Computed values

| formula | space group | theory | bulk modulus [GPa] |
|---|---|---|---|
| VTe2 (vanadium ditelluride) | C2/m | r2SCAN+rVV10 | 37 |